DFT results

Task: estimate the HSE12s result for trigonal Ag₂CrO₂ in P-3m1 (up-up-down magnetic order).
Answer: highest spin moment of any atom 2.847 Bohr magnetons

Q: What does SevenNet-0 (machine-learned potential) give for rhombohedral Mg₂Hf₇O₁₆ in R-3?
A: The bulk elastic modulus is 173 GPa.

Q: What does PBEsol give for tetragonal La₅As₄Bi in I4/mmm (uniaxial [110] strain of -2%)?
A: The cell volume per atom is 29.4 Å³/atom.

Q: What does HSE06 give for Ca2ZnGe in Fm-3m?
A: The formation energy is -0.44 eV/atom.

Q: What does PBEsol give for Mn2SeTe in Cm?
A: The cell volume per atom is 25.5 Å³/atom.

Q: What does mBEEF give for B2 RhAl (biaxially strained by +0.75% in the (001) plane)?
A: The D(E) averaged from about 0.2 eV below to about 0.2 eV above EF is 0.267 states/eV per atom, the mean Fermi velocity ⟨vF⟩ is 5.526 10⁵ m/s, the E(ε) − E(0) is 1.484 meV/atom and the mean biaxial stress (tension positive) is 2.952 GPa.

Task: estimate the PBEsol result for tetragonal ordered Ba₀.₃₇₅Sr₀.₆₂₅TiO₃ in P4/mmm (biaxially strained by +1.5% in the (110) plane).
Answer: cell volume per atom 12.3 Å³/atom

Q: What does LDA give for tetragonal Ir₄HgGa₃ in P4/mmm?
A: The D(E) averaged from about 0.2 eV below to about 0.2 eV above EF is 0.415 states/eV per atom.

Q: What does r2SCAN+SOC give for trigonal NbMoInC in P-3m1?
A: The formation energy is -0.30 eV/atom.

Task: estimate the WC result for rhombohedral NaLiHfTeO₆ in R3.
Answer: electron effective mass 0.61 m0

Q: What does r2SCAN give for MgTiO3 in P4mm?
A: The calculated E_gap is 3.42 eV.
Experiment gives MgTiO3 (R-3) a band gap of 3.7 eV (298 K).

Q: What does TASK give for rhombohedral TlInF₆ in R-3 (lattice parameters set to TlGaF₆ values)?
A: The calculated E_gap is 4.58 eV.

Task: estimate the PBEsol result for cubic NaBaP in F-43m.
Answer: electron effective mass 0.23 m0

Q: What does rMS-RPBEl give for orthorhombic CdPbCu₄O₆ in Pmm2?
A: The D(E) averaged from about 0.4 eV below to about 0.4 eV above EF is 0.307 states/eV per atom.

Q: What does r2SCAN give for tetragonal MoRu₂Ni in P4/mmm?
A: The D(E) averaged from about 0.2 eV below to about 0.2 eV above EF is 0.619 states/eV per atom and the mean Fermi velocity ⟨vF⟩ is 4.819 10⁵ m/s.

Q: What does PBEsol give for tetragonal VAg₈ in I4/mmm (AFM stacking of FM (001) layers)?
A: The cell volume per atom is 16.6 Å³/atom.